Calculated properties

rev-vdW-DF2 predicts that Cu(P(CH3)3)Cp adsorbed on Al-terminated θ-CuAl2(001) precovered with 6.6 CH3 per nm² (1.83 nm² surface supercell) (remark: this method missed its lab check on clean surfaces) has a formation energy (against Cu(P(CH3)3)Cp(g)) of -0.62 eV.

transition-state theory on r2SCAN+rVV10 gives the reaction Ta-O-H* + AlMe3 → Ta-O-AlMe2* + CH4 (next cycle's ligand exchange; following O-H* + TaCl5 → O-TaCl4* + HCl and then O-TaCl4* + H2O → O-TaCl3(OH)* + HCl and then O-TaCl3(OH)* + H2O → O-TaCl2(OH)2* + HCl and then O-TaCl2(OH)2* + H2O → O-TaCl(OH)3* + HCl and then O-TaCl(OH)3* + H2O → O-Ta(OH)4* + HCl; the grafted Ta is bonded to one O and one OH of the surface) on α-cristobalite SiO2(101) with 4.9 single silanols per nm² (1.63 nm² cell) (remark: this method missed its lab check on barriers) a common logarithm of the rate coefficient in s⁻¹ for reaction from the adsorbed state at T = 100 °C of 4.2, a common logarithm of the rate coefficient in s⁻¹ for reaction from the adsorbed state at T = 200 °C of 6.3, a common logarithm of the rate coefficient in s⁻¹ for reaction from the adsorbed state at T = 300 °C of 7.6 and a common logarithm of the rate coefficient in s⁻¹ for reaction from the adsorbed state at T = 400 °C of 8.5.

ωB97X-D3(BJ) gives gaseous CoF(iPr-amd)⁺ (quintet, cation of: (N,N'-diisopropylacetamidinato)fluorocobalt) (remark: a ground state's spin is unsure) a ZPE of 6.719 eV.

harmonic transition-state theory on optB88-vdW//rev-vdW-DF2 predicts that cyclo[CH(CH₃)CH₂N(CH₃)₂SiHO]* ring-opening to SiHN(CH₂CH(CH₃)(O))(CH₃)₂* over Ni(111) (remark: the same calculation in rev-vdW-DF2 missed its lab check on barriers) has a log10 of the forward rate coefficient in s⁻¹ at 200 °C of -0.9, a log10 of the forward rate coefficient in s⁻¹ at 300 °C of 1.4, a log10 of the forward rate coefficient in s⁻¹ at 400 °C of 3.0 and a common logarithm of the rate constant of the back reaction in s⁻¹ at 300 °C of 9.6.

DD-r2SCAN predicts that Cr substituting for La (Cr(La)) in hexagonal La₂O₃ (total magnetic moment 1 μB for q = +2 and 2 μB for q = +1) (remark: such values missed their lab check) has a PL FWHM (0 K, electron capture, initial charge +2) of 0.54 eV.

r²SCAN gives an O atom (neighbours Ga at 1.89 Å (which has 5 O), In at 2.18 Å (6 O), In at 2.24 Å (5 O), In at 2.26 Å (6 O); 3.58 Å from the defect) at an O vacancy holding one H (charge 0; as H on metal; the missing O was bonded to 2 In and 2 Ga; nearest metals In at 1.8 Å, Ga at 2.1 Å, In at 2.5 Å, Ga at 2.9 Å and In at 3.0 Å) in amorphous In-Ga-O with In:Ga = 2:1 (remark: a learned potential made the glass; it may ionize in a larger cell; this form is never the stable one in HSE06) a local s spin magnetization inside the PAW sphere of 0.005 electrons and a p-orbital spin population in the atom's PAW sphere of 0.047 electrons.

HSE06 on r2SCAN geometries predicts that an O atom (bonded to 3 In and 1 Zn; 3.24 Å from the defect) at an O vacancy holding one H (charge +1; as H on metal; the missing O was bonded to 2 In, 1 Ga and 1 Zn; nearest metals In at 2.0 Å, In at 2.1 Å, Ga at 2.7 Å, Zn at 2.9 Å and Zn at 3.0 Å) in amorphous indium gallium zinc oxide with an atomic ratio of In:Ga:Zn = 3:2:1 (remark: such values missed their lab check; a learned potential made the glass; the sign means little, as η is near 1) has a NQCC C_Q for ¹⁷O of -3.34 MHz.

ωB97M-V//r2SCAN+rVV10 predicts that the reaction Y* + 3 F* + 3 SiBr4(g) → Y vacancy + YBr3(g) + 3 SiFBr3(g) at a top Y atom (originally bonded to 8 F) on YF3(010) (1.66 nm² cell) (remark: r2SCAN+rVV10 missed its lab check on which materials etch) has an overall reaction energy per atom removed of 5.04 eV.

r²SCAN gives monoclinic (P21/c) HfO2 with Lu on 6.25% of the cation sites and compensating vacancies on 1.56% of the O sites (clamped to the polar phase's (111) plane at -2% biaxial strain, in its own lowest orientation, one quasi-random Hf30Lu2O63 cell) (remark: not checked against measurements; the monoclinic phase is strongly distorted) a film energy relative to the polar orthorhombic phase (Pca2_1) film of -2.7 meV per formula unit.

DD-r2SCAN gives Au on Zn's site in zinc-blende ZnSe [F-43m] (in its lowest form at each charge) (remark: not checked against measurements) a principal value of the isotropic elastic dipole tensor, P, for q = -1 and E_F = E_VBM (positive = expansive) of 2.3 eV.

PBE0-D3(BJ)//ωB97X-D3(BJ) predicts that the gas-phase dissociation ScCl3(thf) → ScCl3 + THF (thf: tetrahydrofuran) (remark: not checked against measurements) has a ΔE_diss(0 K) of 1.62 eV.

RPBE ΔSCF on r2SCAN+rVV10 geometries gives an O atom (bonded to 2 H, and to W of the surface) of intact adsorbed H2O on bare W(110) slab (adsorption density 0.88 nm⁻²) (remark: not checked against measurements) a shift in O 1s core ionisation energy (binding energy plus adsorbate-free surface work function) relative to oxygen attached to 2 H in H₂O gas of -1.56 eV.

harmonic transition-state theory on optB88-vdW//rev-vdW-DF2 gives the reaction Al(CH3)2Cl* → Al(CH3)Cl* + CH3* on Al/Ni-terminated NiAl(110) precovered with 3.0 (EtCp) per nm² (1.64 nm² surface supercell) (remark: the same calculation in rev-vdW-DF2 missed its lab check on clean surfaces' barriers; it may split as it lands; may be too fast, as any rise to the separated fragments isn't counted) a log10 of the forward rate coefficient in s⁻¹ at 200 °C of -5.0, a log10 of the forward rate coefficient in s⁻¹ at 300 °C of -2.1 and a log10 of the forward rate coefficient in s⁻¹ at 400 °C of 0.0.

r2SCAN with semicore states gives an O atom (bonded to 1 In, 1 Ga and 1 Zn at 1.82 to 2.12 Å) in amorphous indium gallium zinc oxide with an atomic ratio of In:Ga:Zn = 1:2:1 (pristine structure from quench run 7) (remark: such values missed their lab check; a learned potential made the glass) a NQCC C_Q for ¹⁷O of 4.54 MHz.

r2SCAN+rVV10 on rev-vdW-DF2 geometries predicts that an ordered monolayer of the carboxylic acid C12H24O3 (R-COOH → RCOO* + H*, R = 11-hydroxyundecyl, H* on a surface anion) on bare (001) surface of the monoclinic polymorph of HfO₂ (Γ = 3.79 molecules nm⁻², 1/cell) (remark: this kind of calculation missed its lab check; such changes were mostly too negative; the surface may rebuild to a lower form; includes a rearrangement of the surface) has a Φ_coated − Φ_uncoated (step in E_vac at zero band bending) of -1.87 eV.

PBEsol on r2SCAN+rVV10 geometries gives a free-standing (001) film of 6 cation layers cut from tetragonal (P42/nmc) Hf0.5Zr0.5O2 (indexed on a 3.6 × 3.6 × 5.2 Å cell, Hf and Zr in alternate planes, with 2 × (O replaced by NH) on each face per 26 Å² cell) (remark: not checked against measurements; the bare film is only metastable; it may have no barrier to the lower form; only metastable) an E_sub per O replaced by NH (referenced to the clean slab, NH₃ consumed, H₂O formed, negative if favored) of 1.083 eV.